DFT results

At the r2SCAN level, cubic intermetallic Co₃Ni (space group Fm3̄m) shows a ΔH_f of 0.04 eV/atom.